Within r²SCAN, HfMo2N3 (No. 187) (biaxially strained by +1.2% in the (0001) plane) is found to have a strain normal to the (0001) plane of -0.755 %.